First-principles data

* SnHfSi2O8 (space group P1, #1): revPBE (remark: doubtful: it includes the strain energy of another functional's geometry) formation energy referenced to the C2 phases of HfSi3O8 and HfSn3O8 9.840 meV atom⁻¹
* Sn2HfSiO8 (space group C2, #5): hybrid DFT (HSE06) (remark: doubtful: it includes the strain energy of another functional's geometry) formation energy referenced to the C2 phases of HfSi3O8 and HfSn3O8 15.24 meV atom⁻¹